Computed values

am-In₂O₃, O atom (bonded to 3 In; 3.08 Å from the defect) at two interstitial H from a split H2 (charge 0; as one H on metal and a hydroxyl; the metals nearest to either H are In at 1.7 Å, In at 2.7 Å, In at 2.8 Å, In at 2.9 Å and In at 3.2 Å)
functional: DFT (r2SCAN)
remark: such values missed their lab check; a learned potential made the glass; includes a lasting rearrangement of the glass
quadrupole coupling C_Q of ¹⁷O: 5.79 MHz
field-gradient asymmetry η: 0.45